Simulation summary

| compound | system | method | remark | log10 of the forward rate constant in s⁻¹ (200 °C) | log10 of the forward rate constant in s⁻¹ (300 °C) | log10 of the forward rate constant in s⁻¹ (400 °C) | log10 of the reaction probability per collision from the gas (300 °C) |
|---|---|---|---|---|---|---|---|
| reaction Ir(C2H4)2(acac)* → Ir(C2H4)2* + acac* on Ir(111) precovered with 7.4 Si per nm² | 1.61 nm² cell, acac: acetylacetonate | harmonic transition-state theory on RPBE//rev-vdW-DF2 | may be too fast, as any rise to the separated fragments isn't counted | 7.7 | 8.5 | 9.1 | -1.2 |